First-principles data

| compound | space group | case | theory | remark | result |
|---|---|---|---|---|---|
| the aqueous cleavage of the Si-O bond of Si(CH(CH3)2)(OH)2-OSiH3 (a cluster model of a low-k film or a silane's monolayer) by HF2⁻ | - | 3 further explicit waters, etchant at 1 mol/L, associative path | PBE0-D3(BJ)/SMD//B3LYP-D4 | this method missed its lab check | Gibbs energy barrier at 25 °C (largest rise from the reactants or any minimum reached first) 68.3 kJ/mol; log10 of the Eyring rate per bond in s⁻¹ (25 °C, 1 mol/L of etchant) 0.8 |
| clean Cu(111) | - | reaction Hf(NMe2)4 → Hf(NMe2)3* + NMe2* (Hf(NMe2)4 = tetrakis(dimethylamido)hafnium) at a full inhibitor layer of acetylacetone (enol) (bound by Hacac → C5H7O2* + ½ H2; 2.7 per nm²), less one molecule per cell,, 1.48 nm² supercell, gas pressure 10 Pa | transition-state theory on rev-vdW-DF2//r²SCAN+rVV10 | not checked against measurements; the inhibitors move aside, over an unknown barrier; with estimated vibrations | log10 of the rate constant of the reaction from the adsorbed state in s⁻¹ (250 °C) 1.8 |
| amorphous Si3N4 surface with 4.3 NH2 nm⁻² and 4.3 NH nm⁻² | - | reaction N-H* + HfCp(NMe2)3 → N-Hf(C5H5)(NMe2)2* + HNMe2 (HfCp(NMe2)3 = (cyclopentadienyl)tris(dimethylamido)hafnium) at a full inhibitor layer of methanesulfonic acid (bound by MeSO3H + NH2* → CH3SO3* + NH3; 3.4 per nm²), less one molecule per cell,, 1.16 nm² supercell, gas pressure 10 Pa | transition-state theory on optB88-vdW//r²SCAN+rVV10 | not checked against measurements; a spectator ligand has slipped on or left its metal; its edge-sharing tetrahedra may be unusually reactive; no saddle was found; one patch of a glass that a learned potential made; the products lie above the transition state; the slab has a lower form; with estimated vibrations | log10 of the net rate per site in s⁻¹, ignoring competing reactions (150 °C) -14.8; log10 of the net rate per site in s⁻¹, ignoring competing reactions (250 °C) -12.8; log10 of the net rate per site in s⁻¹, ignoring competing reactions (350 °C) -11.4 |
| gaseous SeCl(OH) | - | - | PBE0-D3(BJ) | - | dipole moment 1.77 D; HOMO energy -6.83 eV; calculated HOMO-LUMO gap 4.79 eV; zero-point energy 40.4 kJ/mol; standard entropy at 298 K 298 J/(mol K); harmonic wavenumber of the strongest infrared band 470 cm-1 |
| H-transfer step from adsorbed N(CH3)2 to the Ir(111) surface, N(CH3)2* → CH3NCH2* + H* | - | - | r²SCAN+rVV10//rev-vdW-DF2 | not checked against measurements | reaction energy (each species adsorbed separately) -0.60 eV |
| polar orthorhombic (Pca21) HfO2 with 75% Zr on the cation sites, the dopants filling adjacent cation planes in turn, normal to the a axis | - | fully relaxed Zr24Hf8O64 supercell, single-domain, x_1 along the long axis and x_3 along P, with P referenced to fluorite | LDA | not checked against measurements | elastic constant C11 412 GPa; elastic constant C22 400 GPa; elastic constant C33 380 GPa; elastic constant C23 135 GPa; elastic constant C13 131 GPa; elastic constant C12 169 GPa |
| amorphous InGaZnO4 | - | O atom (bonded to 1 In, 1 Ga and 1 Zn; 3.99 Å from the defect) at interstitial H (charge +1; as a hydroxyl; nearest metals Zn at 2.3 Å, Zn at 2.5 Å, In at 2.5 Å, In at 2.6 Å and In at 2.8 Å) | HSE06 on r²SCAN geometries | such values missed their lab check; a learned potential made the glass | quadrupole coupling C_Q of ¹⁷O 4.65 MHz |
| zinc-blende cadmium sulfide | F-43m | Zr_Cd center | HSE06 | less sure for a partly filled d or f shell | transition level above valence band (+2/+1) 1.92 eV; transition level below conduction band (+2/+1) 0.19 eV |
| the aqueous cleavage of the Si-O bond of Si(OH)3-OZr(OH)3 (a cluster model of a silicate of Zr) by water | - | 3 further explicit waters, in pure water, associative path | PBE0-D3(BJ)/SMD//B3LYP-D4 | this method missed its lab check; includes the metal's uptake of water; the metal may hold too few waters; forms with a further bridge, which can be much lower, were left out | Gibbs energy of the reactant complex relative to the separated reactants (25 °C) -31.0 kJ/mol; Gibbs energy of the first transition state relative to the separated reactants (Si-O forms and H transfer, 25 °C) 47.7 kJ/mol; Gibbs energy of the intermediate relative to the separated reactants (adduct, 25 °C) 21.8 kJ/mol; Gibbs energy of the second transition state relative to the separated reactants (Si-O breaks, 25 °C) 37.3 kJ/mol; Gibbs energy of the product complex relative to the separated reactants (25 °C) -4.8 kJ/mol |
| interstitial O in a stack of amorphous SiO2 sandwiched between Ru(0001) electrodes, with an excess of 1.1 O per nm² | - | electrode side of interface 1, 3.5 Å from the interface, 10.5×10¹³ /cm² | HSE06 | one site in one model; run without spin; only its sign was checked against measurements | shift of the electron barrier (positive if the effective work function rises) -0.08 eV |
| the aqueous cleavage of the Si-H bond of SiH(GeH3)F-H (a cluster model of SiGe) by HF | - | 3 further explicit waters, etchant at 1 mol/L, associative path | PBE0-D3(BJ)/SMD//B3LYP-D4 | this method missed its lab check | Gibbs energy of the reactant complex relative to the separated reactants (25 °C) 29.9 kJ/mol; Gibbs energy of the first transition state relative to the separated reactants (Si-F forms, 25 °C) 32.7 kJ/mol; Gibbs energy of the intermediate relative to the separated reactants (adduct, 25 °C) 26.9 kJ/mol; Gibbs energy of the second transition state relative to the separated reactants (Si-H breaks and H transfer, 25 °C) 57.2 kJ/mol; Gibbs energy of the product complex relative to the separated reactants (25 °C) -54.2 kJ/mol |
| gaseous Ni(MeCp)2 | - | name: bis(methylcyclopentadienyl)nickel | ωB97M-V without VV10//ωB97X-D3(BJ) | not checked against measurements | mean static electronic polarizability 22.8 Å³ |
| bare, unpassivated (110) RuAl | - | Cl atom (bonded to Mo, and to Al and 2 Ru of the surface) of intact adsorbed MoO2Cl2, θ = 1.00 nm⁻² | PBEsol ΔSCF on r²SCAN+rVV10 geometries | its lab check passed, but had no case like this; partly dissociated, with a bond stretched by over 18%; at best metastable, as a reacted form is lower | core-level Cl 2p3/2 binding energy (from the Fermi level, calibrated to one measured line) 199.27 eV |
| gas-phase reaction Sc(nPr)3 → ScH(nPr)2 + propene | - | - | PBE0-D3(BJ) | - | magnitude of the transition state's imaginary frequency 345 cm-1; C-H distance in the transition state (breaking bond) 1.981 Å; Sc-C distance in the transition state (breaking bond) 2.400 Å; Sc-H distance in the transition state (forming bond) 1.883 Å |
| the aqueous cleavage of the B-O bond of B(OH)2-OSi(OH)3 (a cluster model of borosilicate glass) by HF with H3PO4 | - | 3 further explicit waters, etchant at 1 mol/L, its parts already together, an alternative to the lowest path found, associative path | LC-ωPBE-D3(BJ)/SMD//B3LYP-D4 | this method missed its lab check | Gibbs energy barrier at 25 °C (largest rise from the reactants or any minimum reached first) 64.4 kJ/mol |
| a-HfO2 slab with 6.7 surface OH per nm² | - | reaction O-H* + SiMe2(tBu)(NMe2) → O-SiMe2(tBu)* + HNMe2 (SiMe2(tBu)(NMe2) = (tert-butyl)(dimethylamino)dimethylsilane), in-plane cell area 1.19 nm² | ωB97M-V//r²SCAN+rVV10 | r2SCAN+rVV10 missed its lab check on barriers; one patch of a glass that a learned potential made | activation barrier (from the adsorbed state) 1.30 eV; transition-state energy (relative to the separated reactants) 0.07 eV |
| pristine (001) facet of C54-type TiSi2 | - | surface Ti atom (bonded to 8 Si, and to Cl of the adsorbate; 0.1 Å above the adsorbate-free surface's top heavy atom; one of 2 alike) beside reacted Cl2 (split into 2 × Cl (on Ti)), θ = 0.64 nm⁻² | r²SCAN on r²SCAN+rVV10 geometries | the thin slab distorts; the surface is metastable, as it has a lower form; other products may be lower | Bader charge of Ti (ground state) 1.40 e; Bader charge of Ti (with the core hole, counting its charge) 0.99 e |
| transition structure for formation of Rh(CH2CHCH2)2Cl and SiH2ClCH2CHCH2 via gas-phase ligand exchange of Rh(CH2CHCH2)3 with SiH2Cl2 | - | S = 0 pathway | ωB97X-D3(BJ) | - | Si-C distance (forming bond) 1.91 Å; Si-C Mayer bond order (forming bond) 0.99 |
| TS2 of Si-N scission by HCl(aq) (silicon nitride modeled as the cluster Si(NHSiH3)2F-NHSiH3) | - | 3 further explicit waters, etchant at 1 mol/L, its parts already together, associative path; at this point: Si-N breaks | ωB97M-V/SMD//B3LYP-D4 | - | Si-N Wiberg bond order (bond to the leaving group) 0.13; intrinsic atomic orbital charge on the central Si 1.70 e; intrinsic atomic orbital charge on the leaving N -1.00 e |
| Si0.5Ge0.5(100)-(2×1), with one H on each dimer atom | - | reaction Si-H* + SiH(NMe2)3 → Si-SiH(NMe2)2* + HNMe2 (ligand exchange on a hydrogen-ended surface), 1.22 nm² cell | RPBE//r²SCAN+rVV10 | not checked against measurements; one random arrangement of the alloy | activation barrier (from the adsorbed state) 1.38 eV; transition-state energy (relative to the separated reactants) 1.80 eV; reverse barrier (from the adsorbed products) 0.30 eV |
| Ge-substituted Pca2₁ Hf0.5Zr0.5O2, 6.25% of cation sites | - | in-plane cell vectors of the polar phase's (001) plane scaled by +1% biaxial strain, own orientation of lowest energy, one special quasi-random Hf15Zr15Ge2O64 cell | r²SCAN+rVV10 | - | effective coordination number of Ge 5.6; mean bond length of Ge 1.921 Å; effective coordination number of Hf 6.4; mean bond length of Hf 2.119 Å; effective coordination number of Zr 6.5; mean bond length of Zr 2.139 Å |
| TiSi2(001) (C54, bare) vs. SiO2 (amorphous, 4.1 OH/nm²) | - | initial uptake of HfCl4 with no inhibitor, partial pressure of the precursor: 10 Pa | transition-state theory on r²SCAN+rVV10 (no better than guessing on published processes) | this method missed its lab check on sticking probabilities; first steps on ideal surfaces, not a film's selectivity; one patch of a glass that a learned potential made; the slab has a lower form; this approach missed its lab check on selectivity; uptake on TiSi2(001) may be too high | log10 of the uptake rate on TiSi2(001) over that on SiO2 (150 °C) 0.0; log10 of the uptake rate on TiSi2(001) over that on SiO2 (250 °C) 0.0; log10 of the uptake rate on TiSi2(001) over that on SiO2 (350 °C) 0.0 |
| free-standing monolayer WS2 (2H) under 2% biaxial compression | - | - | dielectric-dependent range-separated hybrid r²SCAN | - | calculated band gap 3.12 eV |
| gas-phase ion-pair formation e⁻ + PhEt → C8H9⁺ (SMILES C[CH]c1ccccc1) + H⁻ + e⁻ | - | parent molecule: ethylbenzene | B2GP-PLYP-D3(BJ)//ωB97X-D3(BJ) | not checked against measurements | thermochemical threshold energy at 0 K 9.82 eV |